| crystal | space group | method | average altermagnetic spin splitting [eV] | energy gain of the most stable altermagnetic configuration over the lowest non-altermagnetic one [meV per magnetic atom] |
|---|---|---|---|---|
| TlMn2AsTe | I4mm | r2SCAN meta-GGA | 0.211 | 3.7 |